Simulation summary

revTPSS predicts that Ge5C3 [P3m1] (at 8 GPa) has a density of states within about 0.2 eV of the Fermi level of 0.300 states/eV per atom.
DFT-LDA gives fluorite-type nickel disilicide (-1% [110] uniaxial strain) a density of states within about 0.2 eV of the Fermi level of 0.294 states/eV per atom and a mean Fermi velocity of 6.689 10⁵ m/s.
r2SCAN meta-GGA predicts that In2Ni3Sb2 [C2/m, no. 12] (biaxial ε_∥ = +3%, (001) plane) has a density of states within about 0.2 eV of the Fermi level of 0.337 states/eV per atom, an energy relative to the unstrained cell of 13.78 meV/atom and a mean in-plane stress, positive in tension of 4.233 GPa.
DFT-LDA predicts that hexagonal perovskite barium vanadium sulfide has a density of states within about 0.2 eV of the Fermi level of 0.697 states/eV per atom, a spin polarisation near the Fermi level of 80.82 % and a largest spin moment on one atom of 0.766 μB.